Crystal; Case; Method; Remark; Stable charge state q at EF = EV (amorphous ZrO2) [e]; Stable charge state with the Fermi level at the conduction band minimum of a-ZrO2 [e]
defect complex of an oxygen vacancy and an added hydrogen atom near the a-ZrO2/a-Al2O3 heterointerface; in the amorphous ZrO2, 1.8 Å away from interface 1; r2SCAN; "one site in one model; shallow levels aren't counted; the passivant doesn't stay bonded at the defect; its depth differs with its charge"; 3; 1